formula & space group & system & method & result \\
\hline
cubic NiCa4 & No. 221 & - & HSE06 & lowest optical phonon at the zone centre (negative if imaginary) 72.83 cm⁻¹ \\
rhombohedral GaTlPAs & No. 160 & fixed InGaPAs cell & PET-MAD-S 1.6 (machine-learned potential) & lowest optical phonon at the zone centre (negative if imaginary) 26.81 cm⁻¹ \\
ScAl3N4 & Amm2 & +1% biaxial strain in the (010) plane & PBEsol & lowest optical phonon at the zone centre (negative if imaginary) 171.4 cm⁻¹; mean lattice thermal conductivity at 300 K 76.48 W/(m K); mean lattice thermal conductivity at 300 K with a single isotope of each element 76.54 W/(m K) \\
monoclinic Nb5Hf & No. 12 & fixed TiNb5 cell & PET-MAD-S 1.6 (machine-learned potential) & lowest optical phonon at the zone centre (negative if imaginary) 107.1 cm⁻¹ \\